crystal; system; functional; remark; result
wurtzite AlN; O_N–V_Al pair, charge state -2; r2SCAN; -; "average Bader charge of 2 N atoms 3.5 Å from the defect center -2.40 e; average Bader charge of 2 Al atoms 3.7 Å from the defect center 2.40 e; average Bader charge of 2 N atoms 3.8 Å from the defect center -2.40 e; average Bader charge of 2 Al atoms 4.0 Å from the defect center 2.40 e"
amorphous Si₃N₄ (NH₂: 4.3 nm⁻², NH: 4.3 nm⁻²); N atom (bonded to 2 C, and to Si of the surface) of intact adsorbed pyridine, adsorbed at a surface density of 0.86 × 10¹⁴ per cm²; r2SCAN on r2SCAN+rVV10 geometries; "one small patch, and a learned potential made the glass; the surface is metastable, as it has a lower form"; ground-state Bader charge of N -1.39 e
dehydrated a-SiO₂ (strained, exposed Si sites, 1.4 free OH nm⁻²); N atom (bonded to 2 C and Si, and to Si of the surface) of intact adsorbed SiH3(NiPr2), adsorbed at a surface density of 0.69 × 10¹⁴ per cm²; r2SCAN on r2SCAN+rVV10 geometries; "one small patch, and a learned potential made the glass; the surface is metastable, as it has a lower form; at best metastable, as a reacted form is lower"; "ground-state Bader charge of N -1.54 e; q_Bader(N) with the core hole (hole charge included) -1.34 e; adsorbate's uptake of Bader electrons in response to core ionisation (overstates the charge transfer) 0.15"
NH₂/H-terminated GaN(101̄0) (one NH₂ on each top-layer Ga, one H on each top-layer N); "surface N atom (bonded to 2 H and Ga; accepting 2 H bonds from N, donating an H bond to N; level with the surface's top heavy atom; one of 6 alike)"; r2SCAN on r2SCAN+rVV10 geometries; -; "ground-state Bader charge of N -1.39 e; q_Bader(N) with the core hole (hole charge included) -1.27 e"